intermetallic ZrTa<sub>3</sub>V<sub>8</sub> (P3m1) | r²SCAN (remark: metallic, and in good metals electrons carry most of the heat) | bulk over shear modulus 5.77 | longitudinal sound speed 4.99 km/s | transverse sound speed 1.87 km/s | mean sound speed 2.13 km/s | Debye temperature 255 K | minimum lattice thermal conductivity 0.79 W/(m K)
Ni5AuSe8 (F-43m) | r²SCAN (remark: metallic, and in good metals electrons carry most of the heat) | bulk over shear modulus 3.35 | longitudinal sound speed 4.08 km/s | transverse sound speed 1.89 km/s | mean sound speed 2.13 km/s | Debye temperature 238 K | minimum lattice thermal conductivity 0.62 W/(m K)
Na<sub>2</sub>S·5H<sub>2</sub>O (Cmcm) | r2SCAN+rVV10 | bulk over shear modulus 2.53 | longitudinal sound speed 5.39 km/s | transverse sound speed 2.74 km/s | mean sound speed 3.07 km/s | Debye temperature 434 K | minimum lattice thermal conductivity 1.4 W/(m K)
intermetallic Ti<sub>5</sub>TaFe<sub>6</sub> (Cmmm) | r²SCAN (remark: metallic, and in good metals electrons carry most of the heat) | bulk over shear modulus 1.57 | longitudinal sound speed 5.68 km/s | transverse sound speed 3.33 km/s | mean sound speed 3.70 km/s | Debye temperature 466 K | minimum lattice thermal conductivity 1.2 W/(m K)